TM run on In2CCl2 [P-3m1, no. 164] finished: enthalpy of formation = -0.26 eV atom⁻¹